| Formula | Space group | Case | Functional | Remark | Result |
|---|---|---|---|---|---|
| La,Nb-codoped polar orthorhombic HfO$_2$ (Pca2₁) with 12.5% La and 12.5% Nb on the cation sites | - | stress-free, one quasi-random Hf24La4Nb4O64 cell, uniform polarization reversal with oxygen crossing the cation planes, through Pbcm | DFT-PBEsol | not checked against measurements | polarization reversal barrier 121.6 meV per formula unit; energy difference between the reversed and initial states at fixed dopant positions 3.7 meV per formula unit; half the switched polarization along c 69.8 μC/cm² |
| the aqueous cleavage of the Si-N bond of Si(NH2)3-NHSiH3 (a cluster model of silicon nitride) by HF with H3O⁺ | - | 3 further explicit waters, etchant at 1 mol/L, its parts already together, associative path | ωB97M-V/SMD//B3LYP-D4 | this method missed its lab check | relative free energy ΔG of the adduct INT3 at 25 °C with the separated reactants as reference -161.7 kJ/mol; G(INT4, adduct) − G(separated reactants) at 25 °C -111.4 kJ/mol; Gibbs free energy of TS5 (H transfer) relative to the separated reactants at 25 °C -107.1 kJ/mol; ΔG(INT5, adduct) at 25 °C relative to separated reactants -121.4 kJ/mol; Gibbs free energy of TS6 (Si-N bond cleavage) relative to the separated reactants at 25 °C -105.8 kJ/mol; relative Gibbs energy of the post-reaction complex (25 °C, separated reactants as zero) -197.0 kJ/mol |
| beta-silicon nitride | P6$_3$/m | P–C complex (P$_{\mathrm{Si}}$–C$_{\mathrm{Si}}$), charge -1, C1 symmetry, local vibrational mode: the highest of 5, mainly a stretch of N-P | DFT (r2SCAN) | - | mode kinetic energy fraction on N at 1.54 Å from the defect's P 0.76; fraction of the mode's kinetic energy localized on the defect's P atom 0.17; kinetic energy fraction of the mode localized on a Si atom near the defect 0.03 |
| CH$_3$CH$_2$CHC on the Ni/Si-terminated NiSi(010) surface (b < a < c setting) | - | - | r2SCAN+rVV10//rev-vdW-DF2 | the same calculation in rev-vdW-DF2 missed its lab check | formation energy ΔE$_f$ with respect to gaseous CH$_4$ and H$_2$ 3.01 eV |
| polar orthorhombic (Pca21) HfO$_2$ with Sc on 12.5% of the cation sites and F on 6.25% of the anion sites | - | stress-free, one quasi-random Hf28Sc4O60F4 cell, uniform polarization reversal with the polar and spacer layers swapping roles | DFT (LDA) | not checked against measurements | energy difference between the reversed and initial states at fixed dopant positions 60.2 meV per formula unit; half the switched polarization along c 53.2 μC/cm² |
| rutile-phase TiO$_2$ doped substitutionally with 1 Sc in place of Ti and interstitially with 1 H per 8 formula units | - | lowest arrangement found, stress-free, space group P1, the ideal rutile cell's axes a ≤ b | r2SCAN+rVV10 | not checked against measurements; undoped rutile TiO2 comes out much too soft; includes local shifts around the defects | average a-axis polar displacement of titanium atoms 0.053 Å; average b-axis polar displacement of titanium atoms 0.011 Å; average polar shift of Ti in the c direction 0.001 Å; polarization estimated from nominal ionic charges 9.4 μC/cm² |
| IrF$_5$(ads) on IrSi(011) (b < a < c setting) with outermost Si layer | - | - | optB88-vdW//rev-vdW-DF2 | the same calculation in rev-vdW-DF2 missed its lab check; some starts fell apart, so it may be short-lived | surface binding energy of the adsorbate, E$_b$ (negative if bound) -5.86 eV; formation energy relative to Ir(s), HF(g) and H$_2$(g) 0.09 eV |
| atomic H on the stepped Mo(321) surface | - | 1.8 H atoms/nm², most stable site | BEEF-vdW on rescaled rev-vdW-DF2 geometries | the same calculation in rev-vdW-DF2 missed its lab check on pure metals | E$_{ads}$(H) vs. ½ H$_2$(g) (exothermic if < 0) -0.65 eV |
| PtAl | P2$_1$3 | free-standing [110] NW (diameter 1.5 nm), 84 atoms per repeat, as Al42Pt42, 300 K, current along the wire | DFT (r2SCAN) | not checked against measurements; magnetic here, unlike the bulk, perhaps spuriously; functionals differ widely on its moments; the k-mesh may miscount a channel | ballistic conductance 4.50 G₀; ballistic conductance per unit cross-sectional area 0.197 ×10¹⁵ S/m²; conductance per unit cross section relative to bulk in the ballistic limit 1.01; conductivity ratio σ/σ$_{bulk}$ assuming equal, constant relaxation times 0.426; G↑/(G↑ + G↓) in the ballistic limit (↑ = majority spin) 51 % |
| wurtzite zinc oxide | - | Ag dopant on a Zn site (Ag$_{\mathrm{Zn}}$), net spin 1 μB at charge 0 and 0 μB at charge -1 | hybrid DFT (HSE06) | such barriers missed their lab check, and real ones can be far lower | electron capture barrier E$_b$ (classical, CCD, initial charge state q = 0) 0.11 eV; activation barrier for capture of an electron at charge 0, Marcus model 0.15 eV; non-radiative hole-capture barrier by Marcus theory, starting from charge state -1 0.05 eV |
| BN | F-43m | C on B's site, charge -1, C relaxed off the site, no free-carrier scattering, 1e20 defects/cm³ | r2SCAN + T-matrix and Boltzmann transport | this method missed its lab check on dopants that give free carriers; the defect's scattering is probably a little low | mode-averaged phonon-defect scattering rate at 3 THz with only the interatomic force constants (IFCs) perturbed 0.13 ns⁻¹; mode-averaged phonon-defect scattering rate at 4 THz with only the interatomic force constants (IFCs) perturbed 0.43 ns⁻¹; mode-averaged phonon-defect scattering rate at 6 THz with only the interatomic force constants (IFCs) perturbed 2.6 ns⁻¹; mode-averaged phonon-defect scattering rate at 8 THz with only the interatomic force constants (IFCs) perturbed 12 ns⁻¹; mode-averaged phonon-defect scattering rate at 12 THz with only the interatomic force constants (IFCs) perturbed 100 ns⁻¹; mode-averaged phonon-defect scattering rate at 16 THz with only the interatomic force constants (IFCs) perturbed 100 ns⁻¹ |
| hydroxylated monoclinic HfO$_2$($\bar{1}$11) surface (2.3 terminal OH/nm², 2.3 bridging OH/nm²) | - | surface Hf atom (bonded to 6 O, and to F of the adsorbate; 1.6 Å below the adsorbate-free surface's top heavy atom) beside reacted CF2 (split into CHF (with H from the slab, on O) and F (on Hf)), coverage 0.76 per nm² | PBEsol ΔSCF on r2SCAN+rVV10 geometries | its lab check passed, but had no case like this; its calibration, in a metal, may not carry over; other products may be lower; less sure for a transition metal in a compound | Hf 4f7/2 binding energy (referenced to the vacuum level of the adsorbate-free surface, calibrated to one measured line) 21.18 eV |